Formula & System & Functional & Minimum Ni-Ni bond length between adsorbate and surface [Å] & Minimum bond length from adsorbed-species nickel to surface aluminum [Å] & Minimum bond length from adsorbed-species oxygen to surface aluminum [Å] & Largest C-C bond length inside the adsorbate [Å] & Maximum Ni-O bond length within the adsorbate [Å] & Maximum C-O bond length within the adsorbate [Å] \\
\hline
Ni(acac)2 adsorbed on Al/Ni-terminated NiAl(110) precovered with 11.0 H per nm² & 1.64 nm² cell, acac: acetylacetonate & rev-vdW-DF2 & 2.63 & 2.69 & 1.92 & 1.51 & 2.04 & 1.32 \\